First-principles data

We ran DFT-PBE on tetragonal niobium monohydride(0 0 1) (space group I4/mmm, tetragonal) (7.9 Å film) and found that its WF is 3.66 eV.
When triclinic Zn<sub>4</sub>Sn<sub>2</sub>SiGeN<sub>8</sub> (space group P1, triclinic) is calculated with PET-OMAD-S+D3(BJ) (machine-learned potential), the Hill shear modulus is 79.65 GPa, the VRH Young's modulus is 206.6 GPa, the highest Gamma-point phonon wavenumber of the calculated cell is 817.0 cm⁻¹, the mixing energy relative to Zn<sub>2</sub>SnGeN<sub>4</sub> and Zn<sub>2</sub>SnSiN<sub>4</sub> in the Pc structure is 1.996 meV atom⁻¹, the ν (Hill average) is 0.297 and the longitudinal sound speed in the polycrystalline material is 6.636 km s⁻¹.